First-principles data

At the PET-OMat-S (machine-learned potential) level, BrI2Li2Na (No. 139) (at a pressure of 3 GPa) shows an atomic volume of 24 A^3/atom.
According to HSE06+D3(BJ), AsPTe3 (P2/m) has an atomic volume of 25 A^3/atom.
According to SevenNet-0 (machine-learned potential), InK2LuO4 (No. 10) has an atomic volume of 15 A^3/atom.
According to r²SCAN, Mo4Pt3Ir (Cmm2) has a crystal density of 16.06 g/cm3, a mean nearest-neighbour distance of 2.724 Å, an a-axis length of 5.473 Å, a b-axis lattice constant of 8.918 Å, a unit-cell parameter c of 4.919 Å and a ⟨dNN⟩ (Ir site, 12-fold coordination) of 2.766 Å.